First-principles data

bare Ru(0001), surface Ru atom (bonded to 9 Ru, and to I of the adsorbate; level with the adsorbate-free surface's top heavy atom; one of 8 alike) beside intact adsorbed HfI4, coverage 0.99 per nm²
functional: r2SCAN on r2SCAN+rVV10 geometries
remark: partly dissociated, with a bond stretched by over 18%
ground-state Bader charge of Ru: -0.01 e
net Bader charge of the core-ionized ruthenium atom, core-hole charge included: -0.28 e
range (max − min) of Ru 3d5/2 shifts over like atoms in the initial-state approximation: 0.08 eV

aqueous Si-Cl hydrolysis on post-halogen-etch Si (SiH2(SiH3)-Cl cluster) with H3O⁺ as the acid, 3 further explicit waters, etchant at 1 mol/L, associative path
functional: r2SCAN-D4/SMD//B3LYP-D4
remark: this method missed its lab check; the change with temperature is unreliable; probably too high, as the hydronium must stay beside the bond
common logarithm of the transition-state theory (TST) rate per bond per second in 1 molar etchant at 80 °C: 2.4
common logarithm of the transition-state theory (TST) rate per bond per second in 1 molar etchant at 160 °C: 2.5

GaAs(110) (clean surface), C atom (bonded to 3 H and O) of intact adsorbed MeOH, coverage 0.74 per nm²
functional: r2SCAN on r2SCAN+rVV10 geometries
ground-state Bader charge of C: 0.37 e

AlH2Br on Al-terminated Al3Ti(110)
functional: detailed balance with unit sticking on rev-vdW-DF2
remark: this method missed its lab check on binding energies
log10(k_des/s⁻¹) at 200 °C: -2.9
log10(k_des/s⁻¹) at 300 °C: 0.6
log10(k_des/s⁻¹) at 400 °C: 3.0

gaseous Ru(OAc)3⁻, anion of: tris(acetato)ruthenium
functional: ωB97M-V//ωB97X-D3(BJ)
multiplicity of the most stable spin state: 1

fifth intermediate in the aqueous cleavage of the Si-N bond of SiF3-N(SiH3)2 (a cluster model of silicon nitride) by H2PO4⁻, 3 further explicit waters, etchant at 1 mol/L, associative path; at this point: adduct
functional: ωB97M-V/SMD//B3LYP-D4
Si-N Wiberg bond order (bond to the leaving group): 0.41
IAO atomic charge at the Si centre: 1.91 e
charge of the departing N atom in the intrinsic atomic orbital basis: -1.10 e

the reaction CHCHCHCHCHCH* → CHCHCHCHCHC* + H* on Ni(111)
functional: harmonic transition-state theory on RPBE//rev-vdW-DF2
base-10 logarithm of the forward reaction rate constant in s⁻¹ at 200 °C: 7.3
base-10 logarithm of the forward reaction rate constant in s⁻¹ at 300 °C: 8.3
base-10 logarithm of the forward reaction rate constant in s⁻¹ at 400 °C: 9.1
log10 of the reverse rate constant in s⁻¹ at 300 °C, per site at unit coverages: 8.0

an isolated pair of neutral Na and La atoms, lowest electronic state found, the interaction energy over the bare nuclei's repulsion
functional: scalar-relativistic r2SCAN
remark: not checked against measurements
interatomic screening function at 0.5 Å separation: 0.0633
interatomic screening function at 0.6 Å separation: 0.0447
interatomic screening function at 0.7 Å separation: 0.0316
interatomic screening function at 0.8 Å separation: 0.0221

surface-hydroxylated m-HfO2(-111), θ(terminal OH) = 2.3 nm⁻², θ(bridging OH) = 2.3 nm⁻², etch step *Hf + *OH + HF(g) + H2O(g) → *Hf-F + H2O(g) + H2O(g) (HF turning OH into H2O, with H2O as the proton's relay), 1.31 nm² cell
functional: ωB97M-V//r2SCAN+rVV10
remark: not checked against measurements; a better way to the gas may need less
total desorption energy of both gaseous products: 2.49 eV

CH3 adsorbed on bare Ge(100), with buckled dimers (p(2×2)), coverage 0.78 per nm², intact
functional: HSE06-D3//r2SCAN+rVV10
remark: the same calculation in r2SCAN+rVV10 missed its lab check
adsorption energy (negative if bound): -2.52 eV

α-trisilicon tetranitride, Ag on the Si site (Ag_Si), on the 6c site with 4 N neighbours at a mean 1.74 Å
functional: r2SCAN meta-GGA
QTAIM charge of the Ag atom with the defect in the -2 charge state: 0.72 e
QTAIM charge of the Ag atom with the defect in the -3 charge state: 0.48 e

CCCCC* dissociation into CCCC* and C* on Ir(211)
functional: non-spin-polarized r2SCAN+rVV10//rev-vdW-DF2
remark: the same calculation in rev-vdW-DF2 missed its lab check; these minima needn't be the lowest
forward activation energy from the local minimum immediately preceding the transition state: 0.738 eV
ETS − E(local minimum just after the TS): 1.087 eV

amorphous In-Ga-Zn-O (In:Ga:Zn = 1:4:1), O atom (bonded to 3 Ga; 3.72 Å from the defect) at an O vacancy holding one H (charge -1; as H on metal; the missing O was bonded to 1 In and 2 Ga; nearest metals Ga at 1.7 Å, In at 1.8 Å, Ga at 2.3 Å, Ga at 3.2 Å and Ga at 3.3 Å)
functional: r2SCAN meta-GGA
remark: not checked against measurements; a learned potential made the glass; metals trap two of the electrons, and in HSE06 such forms are almost never as stable as charge +1; without the cell's charged background, about 0.2 eV higher per unit of positive charge; with the core hole its sign may differ
initial-state ΔBE(O 1s) vs. the O mean in the defect-free film: 0.56 eV
initial-state O 1s core-level shift (CLS) from the same atom's binding energy in the pristine structure: 0.01 eV

gas-phase reaction [GaH2(vinyl)]2 → 2 GaH2(vinyl)
functional: a collision-limit estimate on PBE0-D3(BJ)
remark: not checked against measurements
log10 of the upper-bound first-order rate constant (s⁻¹) in the high-pressure limit at 200 °C: 8.6
log10 of the upper-bound first-order rate constant (s⁻¹) in the high-pressure limit at 300 °C: 10.5
log10 of the upper-bound first-order rate constant (s⁻¹) in the high-pressure limit at 400 °C: 11.8

benzotriazole adsorbed on bare CoSi2(111), ending in a Si-Co-Si trilayer, coverage 0.91 per nm², intact
functional: vdW-DF2
remark: not checked against measurements
adsorption energy (negative if bound): -0.51 eV

bare W(110) surface, reaction C2H3O2* + NH3 → AcOH + NH2* at a full inhibitor layer of acetic acid (bound by AcOH → C2H3O2* + ½ H2; 7.4 per nm²), 1.48 nm² cell, gas at 10 Pa
functional: transition-state theory on rev-vdW-DF2//r2SCAN+rVV10
remark: r2SCAN+rVV10 missed its lab check on layers' densities and losses; the loss may only thin the layer
log₁₀ of the net reaction rate per surface site (s⁻¹) at 150 °C, side reactions ignored: -17.7
log₁₀ of the net reaction rate per surface site (s⁻¹) at 250 °C, side reactions ignored: -14.1
log₁₀ of the net reaction rate per surface site (s⁻¹) at 350 °C, side reactions ignored: -11.7
log₁₀ of the net reaction rate per surface site (s⁻¹) at 450 °C, side reactions ignored: -9.9